First-principles data

Compound  Space group  System  Functional  Remark  Result  lab value
orthorhombic CdP2  -  substitutional Sc on the Cd site (Sc_Cd), sublattice concentration 1/16  HISS  doubtful  theoretical largest energy gap near the Fermi level 1.162 eV  undoped CdP2 (phase not stated): band gap 2.02 eV
Ba2SrCaO4  P4/mmm  -  HSE12  -  CBM effective mass 0.51 m0  -